Q: What does r2SCAN+rVV10 give for rhombohedral Bi2Ge3Se6 in #160?
A: The nearest neighbours (Ge–Se) is 2.61 Å and the nearest neighbours (Bi–Se) is 2.84 Å.

Task: estimate the HSE06 + spin-orbit coupling result for holes in Sr4Ta2O9 in P63/m (remark: The holes are so heavy that they may hop rather than move in bands, which the calculation assumes).
Answer: Seebeck coefficient at 900 K (doping 1e+18 per cm³) 836 μV/K, Seebeck coefficient at 900 K (doping 1e+19 per cm³) 638 μV/K, Seebeck coefficient at 900 K (doping 1e+20 per cm³) 439 μV/K and Seebeck coefficient at 900 K (doping 1e+21 per cm³) 241 μV/K

Q: What does r2SCAN+rVV10 give for tetragonal Bi2Ca2CsRb in #99 (at 600 K)?
A: The median speed (heat carriers along the best direction) is 1.2 km/s and the median lifetime (heat carriers along the best direction) is 4.8 ps.

Task: estimate the DFT-r2SCAN result for Sn 3d core electrons in monoclinic Al2Au8Sn in #12 (reference: white tin, in space group 141).
Answer: binding energy from the Fermi level 485.27 eV, binding energy shift 0.37 eV, initial state part of the shift 0.29 eV and screening part of the shift 0.08 eV

Task: estimate the r2SCAN and r2SCAN+rVV10 result for monoclinic Ag2S2Se2SnSr in #5 (remark: signs depend on the cell's orientation).
Answer: Pockels coefficient (r63) -0.18 pm/V and Pockels coefficient (r52) -0.14 pm/V

Task: estimate the DFT-HSE06 result for LiIn(CN2)2 in Pbcn.
Answer: electronic permittivity 3.64, refractive index 1.91, birefringence 0.562, reflectance below the gap 0.097 and electronic polarisability 10.6 Å³ per formula unit

Task: estimate the DFT-r2SCAN result for orthorhombic BaGaLaO4 in #19 (at 300 K).
Answer: median free path (heat carriers) 26 nm, median speed (heat carriers) 2.4 km/s and median lifetime (heat carriers) 8.7 ps

Q: What does r2SCAN+U give for orthorhombic Bi2MnO8Ru in #65 (at 300 K)?
A: The frequency below which heat is carried (50%) is 66 cm-1 and the frequency below which heat is carried (90%) is 183 cm-1.